{"compound": "the reaction CH3C(CH2)CH3* → CH3C(CH)CH3* + H* on Mo/N-terminated β-Mo2N(001)", "method": "rev-vdW-DF2", "remark": "this method missed its lab check", "E_TS − E_IS, with the adsorbed reactant as initial state [eV]": 0.54, "saddle-point energy with respect to the gaseous reactant [eV]": -0.89}
{"compound": "H elimination step Mo(N(CH3)2)4(ad) → Mo(CH3NCH2)(N(CH3)2)3(ad) + H(ad) on Si-modified Mo(110) (11.4 Si adatoms/nm²)", "system": "surface cell area 1.75 nm²", "method": "r2SCAN+rVV10//rev-vdW-DF2", "remark": "the same calculation in rev-vdW-DF2 missed its lab check on clean surfaces' barriers; includes a transfer of charge that depends on the cell, and is probably overstated", "E_TS − E_IS, with the adsorbed reactant as initial state [eV]": 0.58}
{"compound": "reaction Ru(acac)(CO)2* → Ru(acac)(CO)* + CO* on Ru(0001)", "system": "acac: acetylacetonate", "method": "r2SCAN+rVV10//rev-vdW-DF2", "remark": "the same calculation in rev-vdW-DF2 missed its lab check", "E_TS − E_IS, with the adsorbed reactant as initial state [eV]": 0.37}
{"compound": "elementary step CHCHCHCH* + * → CHCHCHC* + H* on C54-TiSi2(111) with Si termination", "method": "RPBE//rev-vdW-DF2", "E_TS − E_IS, with the adsorbed reactant as initial state [eV]": 1.22}
{"compound": "the reaction cyclo[CCCH2CH2CCHCHCH2]* → cyclo[CCCH2CHCCHCHCH2]* + H* on Rh(211)", "method": "RPBE//rev-vdW-DF2", "E_TS − E_IS, with the adsorbed reactant as initial state [eV]": 0.71}
{"compound": "reaction AlH(acac)* → Al(acac)* + H* on Al-terminated RuAl(100)", "system": "acac: acetylacetonate", "method": "r2SCAN+rVV10//rev-vdW-DF2", "remark": "the same calculation in rev-vdW-DF2 missed its lab check", "E_TS − E_IS, with the adsorbed reactant as initial state [eV]": 1.58}
{"compound": "CHCO(a) → CHC(a) + O(a) on the Cu(111) facet", "method": "r2SCAN+rVV10//rev-vdW-DF2", "remark": "the same calculation in rev-vdW-DF2 missed its lab check", "E_TS − E_IS, with the adsorbed reactant as initial state [eV]": 2.19}
{"compound": "the reaction SiH3* → SiH2* + H* on Si-terminated Mo3Si(110)", "method": "RPBE//rev-vdW-DF2", "remark": "the top lies below the separated reactants or products", "E_TS − E_IS, with the adsorbed reactant as initial state [eV]": 0.10}
{"compound": "MoSi2(10-11) surface reaction (CH3)3CNH* → (CH3)3CN* + H* (hexagonal crystal structure, Si-terminated slab)", "method": "optB88-vdW//rev-vdW-DF2", "remark": "the same calculation in rev-vdW-DF2 missed its lab check", "E_TS − E_IS, with the adsorbed reactant as initial state [eV]": 1.13}
{"compound": "C2H4* dissociation to CH2CH* + H* on the CoSi2(110) surface exposing both Co and Si", "method": "RPBE//rev-vdW-DF2", "E_TS − E_IS, with the adsorbed reactant as initial state [eV]": 1.29, "saddle-point energy with respect to the gaseous reactant [eV]": 0.44}
{"compound": "reaction Al(C2H5)3* → Al(C2H5)2* + C2H5* on Al/Ni-terminated NiAl(110) precovered with 2.1 CH2CHCH2 per nm²", "system": "surface cell area 0.94 nm²", "method": "rev-vdW-DF2", "remark": "this method missed its lab check on clean surfaces' barriers; only an estimate, as no saddle converged", "E_TS − E_IS, with the adsorbed reactant as initial state [eV]": 0.25, "saddle-point energy with respect to the gaseous reactant [eV]": -0.84, "change in transition-state energy from the clean surface, with both energies relative to the gas [eV]": 0.15}
{"compound": "SiFCH3* → CH3* + SiF* on Si-terminated tetragonal WSi2(112)", "method": "r2SCAN+rVV10//rev-vdW-DF2", "remark": "the same calculation in rev-vdW-DF2 missed its lab check", "E_TS − E_IS, with the adsorbed reactant as initial state [eV]": 1.22}